Calculated properties

With transition-state theory on r²SCAN+rVV10, we obtain for bis(N,N'-diisopropylacetamidinato)cobalt adsorbed on bare TiN(100) (1.78 nm² cell) (remark: not checked against measurements; the adsorbed molecule has a nearly broken bond) an Arrhenius activation energy E_a,des for desorption of the intact molecule, T = 250 °C of 2.91 eV, a log10 of the desorption prefactor of the molecularly adsorbed species in s⁻¹ at 250 °C of 23.5, a base-10 logarithm of the rate constant for desorption of the intact molecule in s⁻¹ at 150 °C of -11.2, a base-10 logarithm of the rate constant for desorption of the intact molecule in s⁻¹ at 250 °C of -4.5, a base-10 logarithm of the rate constant for desorption of the intact molecule in s⁻¹ at 350 °C of 0.0 and a base-10 logarithm of the rate constant for desorption of the intact molecule in s⁻¹ at 450 °C of 3.2. With transition-state theory on r²SCAN+rVV10, we obtain for bis(ethylcyclopentadienyl)ruthenium adsorbed on a full inhibitor layer of aniline (bound by aniline → aniline*; 3.3 per nm²) on a-HfO₂ with 6.7 F/nm² (1.19 nm² supercell) (remark: not checked against measurements; one patch of a glass that a learned potential made; the slab has a lower form; with estimated vibrations) an Arrhenius activation energy E_a,des for desorption of the intact molecule, T = 250 °C of 0.74 eV, a log10 of the desorption prefactor of the molecularly adsorbed species in s⁻¹ at 250 °C of 18.2, a base-10 logarithm of the rate constant for desorption of the intact molecule in s⁻¹ at 150 °C of 9.4, a base-10 logarithm of the rate constant for desorption of the intact molecule in s⁻¹ at 250 °C of 11.1 and a base-10 logarithm of the rate constant for desorption of the intact molecule in s⁻¹ at 350 °C of 12.2. With transition-state theory on r²SCAN+rVV10, we obtain for dicobalt hexacarbonyl tert-butylacetylene adsorbed on methylated a-SiO₂ (SiOCH model) with 2.8 Si-CH₃ and 1.4 OH per nm² (1.45 nm² supercell) (remark: not checked against measurements; one patch of a glass that a learned potential made; the slab may have a lower form) an Arrhenius activation energy E_a,des for desorption of the intact molecule, T = 250 °C of 0.64 eV, a log10 of the desorption prefactor of the molecularly adsorbed species in s⁻¹ at 250 °C of 18.5, a base-10 logarithm of the rate constant for desorption of the intact molecule in s⁻¹ at 150 °C of 10.8 and a base-10 logarithm of the rate constant for desorption of the intact molecule in s⁻¹ at 250 °C of 12.3. Calculations on (cyclopentadienyl)tris(dimethylamido)zirconium adsorbed on a full inhibitor layer of aniline (bound by aniline → C6H6N* + ½ H2; 2.7 per nm²), less one molecule per cell, on clean W(110) (1.48 nm² supercell) with transition-state theory on optB88-vdW//r²SCAN+rVV10 (remark: not checked against measurements; with estimated vibrations) yield an Arrhenius activation energy E_a,des for desorption of the intact molecule, T = 250 °C of 1.51 eV, a base-10 logarithm of the rate constant for desorption of the intact molecule in s⁻¹ at 150 °C of 6.1, a base-10 logarithm of the rate constant for desorption of the intact molecule in s⁻¹ at 250 °C of 9.6 and a base-10 logarithm of the rate constant for desorption of the intact molecule in s⁻¹ at 350 °C of 11.9. Calculations on tetrakis(dimethylamido)hafnium adsorbed on a full inhibitor layer of (dimethylamino)trimethylsilane (bound by SiMe3(NMe2) → SiC3H9* + C2H6N*; 1.1 per nm²) on 0.25 ML O(hcp)/Ru(0001) in the (2×2) phase (1.76 nm² supercell) with transition-state theory on r²SCAN+rVV10 (remark: not checked against measurements; with estimated vibrations) yield an Arrhenius activation energy E_a,des for desorption of the intact molecule, T = 250 °C of 0.91 eV, a log10 of the desorption prefactor of the molecularly adsorbed species in s⁻¹ at 250 °C of 19.1, a base-10 logarithm of the rate constant for desorption of the intact molecule in s⁻¹ at 150 °C of 8.2, a base-10 logarithm of the rate constant for desorption of the intact molecule in s⁻¹ at 250 °C of 10.3 and a base-10 logarithm of the rate constant for desorption of the intact molecule in s⁻¹ at 350 °C of 11.7.